Calculated properties

| Crystal | Case | Functional | Remark | Segregation energy from a substitutional site in bulk Cu (negative if bound) [eV] |
|---|---|---|---|---|
| Mn at the Σ13 (510)[001] symmetric tilt grain boundary in fcc Cu | substituting on the most compressed Cu site, one solute atom per 0.98 nm² | r2SCAN | this method missed its lab check | 0.44 |